DFT results

With r2SCAN+rVV10, we obtain for anatase TiO2 co-doped with 1 Sc substituting for Ti and 1 interstitial Li per 8 formula units (most favorable arrangement found, P1 symmetry, no external stress, a ≤ b in the ideal anatase frame) (remark: this method missed its lab check; functionals give different space groups; the cell is polar, so this may be a frozen ferroelectric's response) a wavenumber of the soft transverse optical phonon polarised along a of 60 cm^-1, a polar soft-mode frequency ω_SM along b of 31 cm^-1, a c-axis soft-mode frequency of 322 cm^-1, a relative weight of the soft mode in the phonon part of the permittivity (E ∥ a) of 0.19, a soft-mode fraction of the ionic dielectric constant along b of 0.79 and a soft-mode fraction of the ionic dielectric tensor component ε_ion,cc of 0.33.

Calculations on indium-site iron (Fe_In) in ZnInGaO4 (IGZO) (space group R3m, no. 160) (ordered cell, q = +2, 3 unpaired spins, no phonon-electron scattering, n_def = 1e20 cm⁻³, isotropic average) with PBEsol (partly with r2SCAN force constants) + T-matrix and Boltzmann transport (remark: the same calculation in r2SCAN missed its lab check on dopants that give free carriers; the defect's scattering is probably a little low; leaves out scattering by the defect's spin or reorientation; the change in the bonds probably reaches beyond the atoms calculated; the real, disordered material conducts heat much less well) yield a lattice thermal conductivity κ_L at 300 K including only the force-constant perturbation of the defect of 18.7 W/m-K.

Calculations on interstitial Cr in wurtzite AlN (space group P63mc) with r²SCAN yield a Q_Bader(Cr), q = +3 of 1.41 e, a Q_Bader(Cr), q = +2 of 0.95 e, a Q_Bader(Cr), q = +1 of 0.45 e and a Q_Bader(Cr), q = 0 of -0.10 e.

With rev-vdW-DF2, we obtain for the reaction Mo((CH3)3CN)2(N(CH3)2)2* → Mo(CH3C(CH2)(CH3)N)((CH3)3CN)(N(CH3)2)2* + H* on Mo(110) precovered with 9.1 O per nm² (1.75 nm² surface supercell) (remark: this method missed its lab check on clean surfaces' barriers; the layer rearranges into a higher form than its reference, and a lower one may exist) a forward activation barrier from the adsorbed reactant of 1.29 eV.

With ωB97M-V//ωB97X-D3(BJ), we obtain for the gas-phase dissociation Mo(NtBu)2Cl⁺ → Mo(NtBu)Cl + NtBu⁺ (rearranged) (remark: not checked against measurements) a dissociation energy (T = 0 K) of 2.91 eV.

Calculations on the band of the antisymmetric C-H stretch of CH2 bonded to C and N (the higher in wavenumber of 2 such; one mode per cell) at the reacting site after the step Hf(NEtMe)4 → Hf(NEtMe)3* + NEtMe* on bare α-quartz SiO2(0001), closed by siloxane bridges (1.4 nm² cell) with r2SCAN+rVV10 (remark: such values missed their lab check in r2SCAN+rVV10; the product may have lower forms) yield a ν̃_harm of 3176 cm^-1, an anharmonic wavenumber ν̃_anh (Morse approximation) of 3049 cm^-1 and a harmonic wavenumber ν̃ of the deuterated analogue (D instead of H) of 2358 cm^-1.

With ωB97M-V//r2SCAN+rVV10 with a CCSD(T) cluster correction, we obtain for the reaction SiH2(g) + CH3* → CH2(SiH3)* (insertion in a surface bond) at a surface C atom on 4H-polytype SiC(000-1) otherwise covered by H (C-H at a neighbouring site, 0.98 nm² periodic surface cell) (remark: not checked against measurements; a structure isn't fully relaxed) an adsorption energy prior to reaction, negative for binding of -0.34 eV and a reaction energy ΔE, separated reactants → product of -2.25 eV.

With DD-RSH-CAM, we obtain for Sn on Ga's site in zinc-blende GaP (space group F-43m) (remark: a lower state may be missing; a charge may not be stable; this method missed its lab check) a (+1/0) CTL above the VBM of 2.21 eV, a donor ionization energy (+1/0) of 0.10 eV, an acceptor ionization energy (0/−1) of 2.27 eV and a (0/−1) CTL below the CBM of 0.04 eV. In experiments on GaP (F-43m), the defect level below the conduction band is 69 meV (for Sn, donor). In experiments on GaP (zincblende, F-43m), the defect level below the conduction band is 65 meV (for Sn, donor).

Calculations on SF4 adsorbed on single-layer MoS2 without a substrate (molecularly adsorbed at 0.72 per nm²) with rev-vdW-DF2//r2SCAN+rVV10 (remark: not checked against measurements) yield a binding energy to the surface (negative if bound) of -0.24 eV.

Calculations on wurtzite-type GaN with yttrium substituted on 8.33% of the cation sites ((0001)-oriented film at 0% epitaxial strain, biaxial, one Ga44Y4N48 special quasirandom structure, uniform switching through the hexagonal layered (h-BN-type) phase) with LDA (remark: the same calculation in r2SCAN+rVV10 missed its lab check; real films switch at far lower fields) yield a forward-switching intrinsic E_c, from the steepest gradient of the energy–polarization path of 41.6 MV/cm and an intrinsic coercive field from the maximum slope of the switching path, backward of 41.7 MV/cm.

Calculations on S substituting for one Al atom in the top layer of Al/Co-terminated CoAl(110) with rev-vdW-DF2 yield a S z-coordinate relative to the top atoms of the clean slab (positive towards vacuum) of -0.12 Å, a S displacement from the ideal lattice site of 0.12 Å, a distance from the sulfur atom to its nearest cobalt neighbor of 2.32 Å, a Bader charge on S of -0.71 e and a maximum host-atom displacement of 0.15 Å.

Calculations on a single gas-phase pair of neutral Ar and Cr atoms (lowest electronic state located, positive if the negative end points away from Cr) with scalar-relativistic r2SCAN yield a dipole moment μ at an interatomic distance of 0.5 Å of 3.57 D, a dipole moment μ at an interatomic distance of 0.6 Å of 3.33 D, a dipole moment μ at an interatomic distance of 0.7 Å of 2.40 D, a dipole moment μ at an interatomic distance of 0.8 Å of 1.84 D, a dipole moment μ at an interatomic distance of 0.9 Å of 1.36 D and a dipole moment μ at an interatomic distance of 1 Å of 0.53 D.